First-principles data

Formula  Symmetry  System  Theory  Density of states within about 0.4 eV of the Fermi level [states/eV per atom]
Sc2RuBi  P4/mmm  Hf substituting for Sc, 1 in 16  HSE  0.301